clean monoclinic WO3(001), ordered monolayer of the alcohol C12H26O (R-OH → RO* + H*, R = dodecyl, H* on a surface anion), 1.84 molecules/nm², 1 per cell
functional: optB88-vdW on rev-vdW-DF2 geometries
remark: this kind of calculation missed its lab check; such changes were mostly too negative; protons moved, so the layer isn't quite the equation's product
coating-induced work function change Δφ from the vacuum level shift under flat-band conditions: -1.11 eV

single W atom on unsupported 1H-phase TaS2 monolayer with one substitutional O at an upper-face S site, initial adsorption site, atom arriving from below
functional: rev-vdW-DF2
electrons lost by W according to Bader charge analysis: 0.91 e
atomic moment of tungsten by Hirshfeld analysis: 0.00 μB
total magnetic moment: 0 μB
closest W–S distance: 2.27 Å
closest W–Ta distance: 2.48 Å

β-trisilicon tetranitride, C-C pair (C_Si–C_N), charge -3, C1 symmetry, local vibrational mode: the 2nd highest of 2 found about its light atoms, in a phonon gap
functional: PBEsol at r2SCAN's lattice
remark: its lab check passed, but had no case like this; further local modes may be missing; may lie within the host's longitudinal optical band
harmonic vibrational frequency: 756 cm-1

glassy In2O3, O atom (bonded to 3 In; 3.81 Å from the defect) (the lower in coupling of 2 such) at interstitial H (charge -1; as a hydroxyl; nearest metals In at 2.6 Å, In at 2.7 Å, In at 2.8 Å, In at 2.8 Å and In at 3.1 Å)
functional: LAK on r2SCAN geometries
remark: such values missed their lab check; a learned potential made the glass; it may ionize in a larger cell; metals trap two of the electrons, and in HSE06 such forms are almost never as stable as charge +1; includes a lasting rearrangement of the glass
¹⁷O NMR quadrupolar coupling parameter C_Q: 2.93 MHz

coherent epitaxial Os film on Fe(100)
functional: rev-vdW-DF2
remark: the same calculation in r2SCAN+rVV10 missed its lab check on wetting
formation energy per atom of monolayer 1 relative to the unstrained bulk metal (negative = wetting): 0.60 eV
incremental formation energy per atom of layer 2 vs. unstrained bulk metal: 0.37 eV
incremental formation energy per atom of layer 3 vs. unstrained bulk metal: 0.18 eV
Δγ = (EML/sub − E_sub − N E_bulk)/A: 1.21 J/m^2
energy released per atom on forming the first monolayer from free gas-phase atoms (positive if exothermic): 8.11 eV
energy per atom to bury the first monolayer beneath the top substrate layer: -0.19 eV

breakdown of COOH already adsorbed on Al/Ir-terminated IrAl(110) into CO* and OH*
functional: harmonic transition-state theory on optB88-vdW//rev-vdW-DF2
remark: the same calculation in rev-vdW-DF2 missed its lab check on barriers
log10 of the forward rate constant in s⁻¹ at 200 °C: 5.1
log10 of the forward rate constant in s⁻¹ at 300 °C: 6.5
log10 of the forward rate constant in s⁻¹ at 400 °C: 7.5
log10(k_rev/s⁻¹) at 300 °C, per site at unit coverages: -2.6

bare W(110), O atom (bonded to H and C, and to W of the surface; donating an H bond to O) of intact adsorbed hexafluoroacetylacetone (enol), coverage 0.88 per nm²
functional: r2SCAN on r2SCAN+rVV10 geometries
ground-state Bader charge of O: -1.21 e
Bader atomic charge q(O) in the core-hole final state, hole charge counted: -0.79 e
number of electrons gained by the adsorbate on core-hole formation from Bader analysis, which overestimates the charge transfer: 0.63

gas-phase abstraction Ir(acac)(cod) + OH → Ir(CH3C(O)CHC(CH2)O)(cod) + H2O, acac: acetylacetonate, cod: 1,5-cyclooctadiene
functional: PW6B95-D3(BJ)//ωB97X-D3(BJ)
remark: the same calculation in ωB97M-V missed its lab check on activation energies; part of the path wasn't followed, so the barrier may be higher
enthalpy of activation at 298 K (doublet pathway, from separated reactants): -24.5 kJ/mol

reaction MoCl5* + Si* → MoCl4* + SiCl* on Si-terminated hexagonal MoSi2(10-11)
functional: r2SCAN+rVV10//rev-vdW-DF2
remark: the same calculation in rev-vdW-DF2 missed its lab check; the surface itself rearranges
transition-state energy relative to the separately adsorbed reactants: 1.41 eV

Al(CH3)3* + NiCl2* → Al(CH3)3Cl* + NiCl* step on the (110) surface of NiAl with mixed Al/Ni termination
functional: r2SCAN+rVV10//rev-vdW-DF2
remark: the same calculation in rev-vdW-DF2 missed its lab check; close to its periodic image, so may depend on the cell's size; a lower path, on which other bonds change too, may exist; only an estimate, as no saddle converged; further bonds break past the saddle
transition-state energy relative to the separately adsorbed reactants: 0.76 eV

single Ir atom on unsupported 1H-phase MoS2 monolayer with one substitutional O at an upper-face S site
functional: RPBE on r2SCAN+rVV10 geometries
remark: the same calculation in r2SCAN+rVV10 missed its lab check
ΔETS for atom permeation, referenced to the gas-phase atom: 0.70 eV
saddle-point energy for permeation through the sheet, relative to an adatom on the pristine sheet: 3.15 eV

gas-phase dissociative electron attachment e⁻ + Ru(CO)3(NMe3) → Ru(CO)3⁻ + NMe3
functional: B2GP-PLYP-D3(BJ)//ωB97X-D3(BJ)
remark: not checked against measurements
thermodynamic energy threshold E_thr at 0 K: -0.18 eV

amorphous multicomponent oxide with In, Ga and Zn cations in a mole ratio of 5:1:6, O atom (bonded to 2 In and 1 Zn; 2.64 Å from the defect) at an O vacancy (charge 0; the missing O was bonded to 2 In and 2 Zn; nearest metals In at 1.6 Å, Zn at 1.8 Å, Zn at 2.1 Å, In at 2.3 Å and Ga at 3.7 Å)
functional: HSE06 on r2SCAN geometries
remark: such values missed their lab check; a learned potential made the glass
¹⁷O NMR quadrupolar coupling parameter C_Q: 5.65 MHz

cubic Mo3Si (trimolybdenum silicide) in #223, F interstitial (F_i)
functional: PBEsol
remark: not checked against measurements
relative formation energy of F (most stable site = 0) under extreme Mo-rich conditions, at which a native defect forms at no energy cost: 1.55 eV
relative formation energy of F (most stable site = 0) under extreme Si-rich conditions, at which a native defect forms at no energy cost: 1.65 eV
defect formation energy relative to the lowest-energy F site, with chemical potentials halfway between their extremes: 1.18 eV

the gas-phase dissociative ionization e⁻ + MoH(CO)4 → MoH(CO)3 + CO⁺ + 2 e⁻
functional: B2GP-PLYP-D3(BJ)//ωB97X-D3(BJ)
remark: not checked against measurements
thermodynamic energy threshold E_thr at 0 K: 15.66 eV

cubic C (carbon) in #227, (111) ISF, 2% biaxial compressive strain in the plane
functional: r2SCAN
remark: not checked against measurements
planar fault energy: 178 mJ/m²

Cu2O(100) with a bridging OH density of 5.6 nm⁻², as a model of the native oxide on Cu, reaction Hf(NMe2)4 → Hf(NMe2)3* + NMe2* (Hf(NMe2)4 = tetrakis(dimethylamido)hafnium) at a full inhibitor layer of butylphosphonic acid (bound by BuPO3H2 + OH* → PC4H10O3* + H2O; 5.6 per nm²), A = 1.43 nm² per cell
functional: rev-vdW-DF2//r2SCAN+rVV10
remark: not checked against measurements; a surface atom is drawn up, over an unknown barrier; an inhibitor lifts off the surface, over an unknown barrier; from a constrained structure, not a true saddle; includes a rearrangement of the surface; its electronic state is in doubt
energy of the transition state with respect to the separated reactants: 5.48 eV
Ea from the adsorbed state: 5.97 eV

Al–F bond scission on Al-terminated RuAl(100) (*Al(N(CH3)2)F2 → *Al(N(CH3)2)F + *F)
functional: RPBE//rev-vdW-DF2
remark: this method puts whole depositions too far uphill
ΔE_rxn (species adsorbed separately): 0.66 eV

B11 TiAu, r2SCAN-relaxed structure
functional: r2SCAN+SOC
⟨vF⟩: 4.61 ×10⁵ m/s

cubic Al (aluminium) in #225, substitutional-interstitial Cu-O pair (Cu on the Al site), supercell of 108 sites, pair distance 3.33 Å, 2 shared host neighbours, O with 4 neighbouring Al
functional: r2SCAN
nearest O–Al separation: 1.87 Å

gaseous AlF3(SMe2), name: (dimethyl sulfide)trifluoroaluminium
functional: ωB97M-V//ωB97X-D3(BJ)
remark: not checked against measurements
vertical IE: 11.04 eV
IE_ad (cation made up of loosely associated fragments): 9.55 eV
electron affinity (adiabatic, anion in loosely held pieces): 0.86 eV

w-GaN:Lu with Lu at 8.33% of cation sites, ε = +2% (biaxial), (0001) film, Ga44Lu4N48 SQS supercell, collective wurtzite-to-wurtzite inversion via the layered-hexagonal geometry
functional: r2SCAN+rVV10
remark: this method missed its lab check; real films switch at far lower fields
intrinsic coercive field from the maximum slope of the switching path, forward: 33.9 MV/cm
backward-switching intrinsic Ec, from the steepest gradient of the energy–polarization path: 34.0 MV/cm

gaseous Ta(O)Me3⁻, doublet, anion of: trimethyloxotantalum
functional: ωB97X-D3(BJ)
E_ZPE: 2.856 eV

C-type yttrium(III) oxide, vacancy-vacancy pair (v_O–v_O), charge +1, spin 1/2, about C2 symmetry, nucleus: O with 4 Y at 2.23 to 2.34 Å, 4.68 Å from the atom with the most spin, mean of 2 alike
functional: PBEsol on HSE06 geometries
¹⁷O isotropic hyperfine coupling constant: 2.78 MHz
anisotropic ¹⁷O hyperfine coupling constant b (A∥ = a + 2b): 0.37 MHz
¹⁷O quadrupole coupling constant: -0.71 MHz
Voronoi spin population of the atom: -0.009 electrons

amorphous multicomponent oxide with In, Ga and Zn cations in a mole ratio of 1:1:2, O atom (bonded to 3 In and 1 Zn at 1.97 to 2.31 Å), pristine structure from quench run 5
functional: r2SCAN
remark: such values missed their lab check; a learned potential made the glass
¹⁷O NMR quadrupolar coupling parameter C_Q: -2.18 MHz
asymmetry parameter of the nuclear quadrupole interaction: 0.40

an isolated pair of neutral Li and Co atoms, lowest electronic state found, relative to the separate atoms
functional: scalar-relativistic CCSD(T)
remark: not checked against measurements
interatomic potential at 0.3 Å: 706.3 eV
interatomic potential at 0.35 Å: 475.6 eV
interatomic potential at 0.4 Å: 332.9 eV
interatomic potential at 0.45 Å: 241.0 eV
interatomic potential at 0.5 Å: 179.1 eV
interatomic potential at 0.6 Å: 103.2 eV

HfCl4 on an unpassivated Si(100) wafer surface, p(2×2) with buckled dimers, molecular adsorption, coverage 0.85 nm⁻²
functional: r2SCAN+rVV10
remark: at best metastable, as a reacted form is lower in r2SCAN+rVV10
surface preparation energy (distortion to the adsorption geometry): 0.54 eV
deformation energy of the adsorbate: 1.55 eV
interaction energy between the deformed adsorbate and the deformed surface: -3.70 eV
nonlocal dispersion contribution to the adsorption energy: -0.41 eV
zero-point vibrational energy difference upon adsorption: 0.02 eV
highest harmonic vibrational frequency of the adsorbate: 372 cm-1

polar orthorhombic (Pca21) ZrO2 with Be on 3.12% of the cation sites and compensating vacancies on 1.56% of the O sites, stress-free, one quasi-random Zr31BeO63 cell, uniform polarization reversal with oxygen crossing the cation planes, through Pbcm
functional: HSE06 on r2SCAN+rVV10 geometries
remark: not checked against measurements
polarization switching barrier: 171.1 meV per formula unit

the gas-phase ion-pair formation e⁻ + SH → S⁺ + H⁻ + e⁻
functional: PBE0-D3(BJ)//ωB97X-D3(BJ)
remark: not checked against measurements
thermodynamic energy threshold E_thr at 0 K: 13.41 eV

Ca-doped polar orthorhombic ZrO2 (Pca2₁) with Ca on 3.12% of cation sites and charge-compensating vacancies on 1.56% of O sites, Zr31CaO63 SQS (one configuration), (111) film strained biaxially by 0%, collective polarization reversal, anions crossing the cation planes, Pbcm-mediated
functional: LDA
remark: the same calculation in r2SCAN+rVV10 missed its lab check; real films switch at far lower fields
intrinsic coercive field from the maximum slope of the switching path, forward: 17.3 MV/cm
backward-switching intrinsic Ec, from the steepest gradient of the energy–polarization path: 15.4 MV/cm

the reaction Ru(C6H6)(chd)* → Ru(cyclo[CH2CHCHCHCHCH])(C6H6)* + H* on Ru(10-15), chd: 1,3-cyclohexadiene
functional: RPBE//rev-vdW-DF2
remark: this method puts whole depositions too far uphill
ΔE_rxn (species adsorbed separately): -2.05 eV

gas-phase dissociative ionization e⁻ + BMe(OH2) → B(OH2)⁺ + CH3 + 2 e⁻
functional: r2SCAN-D4//ωB97X-D3(BJ)
remark: not checked against measurements
thermodynamic energy threshold E_thr at 0 K: 10.06 eV